First-principles data

* tetragonal Zr2PdZn2 (No. 127), neutral antisite zirconium on the zinc sublattice (Zr_Zn), supercell of 30 atoms: WC DOS within ~0.4 eV of E_F 0.729 states/eV per atom
* hexagonal Ta3PbS6 (No. 193), niobium-on-tantalum substitution (Nb_Ta) (site 1 of 2), 1 of 12 replaced: GAM DOS within ~0.4 eV of E_F 0.319 states/eV per atom
* orthorhombic ScPt2Si (No. 63): MS1 DOS within ~0.4 eV of E_F 0.274 states/eV per atom
* monoclinic Ca3Mg2Ga4 (No. 12), neutral hydrogen at an interstitial site (H_i), supercell of 27 atoms: DFT-HSE06 DOS within ~0.4 eV of E_F 0.336 states/eV per atom
* tetragonal CaFePN (No. 129): DFT-PBEsol DOS within ~0.4 eV of E_F 0.379 states/eV per atom
* tetragonal MoCr4 (No. 87), neutral chromium vacancy (V_Cr), supercell of 25 atoms: DFT-HSE06 (remark: doubtful: the average over energy may be far from the value at the Fermi level itself, and can even change the other way) DOS within ~0.4 eV of E_F 0.521 states/eV per atom
* tetragonal SrInBi2 (No. 123): DFT-r2SCAN DOS within ~0.4 eV of E_F 0.452 states/eV per atom
* YSc2Pt9 (P4/mmm), W substituting for Sc, 1 in 4: BEEF-vdW DOS within ~0.4 eV of E_F 0.507 states/eV per atom
* V5Cu (P2/m): vdW-DF2 DOS within ~0.4 eV of E_F 1.338 states/eV per atom
* orthorhombic Au8CuSn2 (No. 71), neutral gold vacancy (V_Au) (10-fold site), supercell of 33 atoms: DFT-PBEsol DOS within ~0.4 eV of E_F 0.342 states/eV per atom
* RuBr3 (P63/mcm): optB86b-vdW DOS within ~0.4 eV of E_F 0.733 states/eV per atom
* trigonal HfPdNiAl (No. 164), neutral antisite palladium on the hafnium sublattice (Pd_Hf), supercell of 32 atoms: DFT-HSE06 DOS within ~0.4 eV of E_F 0.417 states/eV per atom
* orthorhombic SrPdGe3 (No. 42): DFT-r2SCAN DOS within ~0.4 eV of E_F 0.323 states/eV per atom
* tetragonal CoSn2 (cobalt distannide) (No. 140), platinum-on-tin substitution (Pt_Sn), 1 of 16 replaced: DFT-r2SCAN DOS within ~0.4 eV of E_F 0.613 states/eV per atom
* orthorhombic YAlC (No. 63), zinc-on-aluminum substitution (Zn_Al), 1 of 12 replaced: HISS+SOC DOS within ~0.4 eV of E_F 0.091 states/eV per atom
* Pd4Mg3Al (Im-3m): DFT-r2SCAN DOS within ~0.4 eV of E_F 0.372 states/eV per atom, enthalpy of mixing ΔH_mix from the Pm-3m end members PdAl and PdMg -16.24 meV atom⁻¹